First-principles data

[PET-OMat-S+D3(BJ) (machine-learned potential)] Mg2Ge2SbAs3 (C2): bulk modulus = 52 GPa
[HISS] WYO4 (C2/c), neutral H interstitial, 24 atoms/cell: density of states within about 0.4 eV of the Fermi level = 0.175 states/eV per atom
[r2SCAN+rVV10] CoNi7Si2Ge2 (Pm): density of states within about 0.4 eV of the Fermi level = 0.437 states/eV per atom
[vdW-DF-cx] SnInY(11-20) surface (P3m1), film thickness 9.1 Å (remark: doubtful): density of states within about 0.2 eV of the Fermi level = 0.278 states/eV per atom
[PBEsol] SrBa2STeSe (Pm): energy of formation = -1.95 eV/atom
[r²SCAN] SrSiAs2 (I-42d), (110) surface, 10.1 Å film: surface energy = 0.55 J/m2
[EAM (force field)] TaMo6 (R-3), (11-20) surface, 11.8 Å film: surface energy = 2.35 J/m2
[r²SCAN] ZrAg2K2Te4 (C222): bulk modulus = 21 GPa
[LDA] ZnHg2CdS4 (I-42m), Cu-on-Zn substitution, substituted fraction x = 1/4 (remark: doubtful: it includes the strain energy of another functional's geometry): substitution energy = 1.64 eV
[HSE06] Zn4Ru(110) surface (I4/m), film thickness 17.7 Å: density of states within about 0.2 eV of the Fermi level = 0.175 states/eV per atom
[r²SCAN] AlFe8Nb2Ta (P3m1): lattice constant a = 4.843 Å, lattice constant c = 7.866 Å
[r²SCAN] MgCd4S3Se2 (Cm), Bi substituting for Cd (next to 4 Se), 1 in 12: net spin moment of the cell = 1 μB, largest spin moment on one atom = 0.324 μB
[rVV10+SOC] Ti3Sn (Pm-3m), Ge substituting for Sn, 1 in 8: density of states within about 0.4 eV of the Fermi level = 1.490 states/eV per atom
[PBEsol] CdCu2GeTe4 (Fmm2): volume = 28.0 Å³/atom
[r²SCAN] Zn2Sc6CS (C2/m): density of states within about 0.4 eV of the Fermi level = 0.798 states/eV per atom, shear modulus (Hill average) = 46.71 GPa, Young's modulus (Hill average) = 117.7 GPa, energy of mixing from Sc3ZnC and Sc3ZnS in the Cmcm structure = -4.229 meV/atom, Poisson's ratio (Hill average) = 0.260, longitudinal speed of sound in a polycrystal = 6.091 km/s
[r²SCAN] Fe2SrBa3O9 (P-3m1), neutral O monovacancy (6-fold site), 45-atom supercell, elemental reference states (remark: not the ground state): defect formation energy = 1.01 eV
[r²SCAN] CrYO4F (C2/m): theoretical widest gap near the Fermi level = 2.663 eV, theoretical gap between filled and empty levels = 2.663 eV
[PBEsol+DMFT] VRhSb (F-43m), (110) surface, 10.6 Å film: largest lasting moment of a d shell in the paramagnet = 2.531 μB, largest instantaneous moment of a d shell = 2.899 μB
[SOGGA] ZnScMg2(100) surface (I4/mmm), film thickness 11.3 Å (remark: doubtful): density of states within about 0.2 eV of the Fermi level = 0.773 states/eV per atom
[SCAN+rVV10] MoFeRhNi (I-4m2): density of states within about 0.2 eV of the Fermi level = 0.535 states/eV per atom, mean Fermi velocity = 4.031 10⁵ m/s, spin polarisation near the Fermi level = -8.16 %, largest spin moment on one atom = 2.772 μB
[GAM] B2 GaRh(110) surface (Pm-3m), film thickness 6.4 Å: work function = 4.54 eV
[r²SCAN] Y6Bi3TeSe2 (C2/m), (010) surface, 12.8 Å film: mean distance to the nearest neighbour = 2.975 Å, distance between the film's outermost nuclei = 11.53 Å, shortest distance between two atoms = 2.861 Å
[PBEsol] LaCoIrGe2 (I-4m2), (100) surface, 6.1 Å film: surface energy = 1.67 J/m2
[PBEsol] Tl2O6BrCl (R3m): mean electronic relative permittivity = 3.661, long-wavelength refractive index (mean over directions) = 1.913, birefringence (extraordinary less ordinary index) = -0.184